Computed values

With DFT (LDA), we obtain for ordered Hf0.25Ti0.75Si [P21/m] (P21/m configuration, 30% heteroatomic pairs) a V/N of 14.8 Å^3/atom.
Calculations on a two-dimensional (2D) nanosheet of thallium gallium sulfide (TlGaS2) with DFT (r2SCAN) yield a theoretical bandgap of 1.63 eV.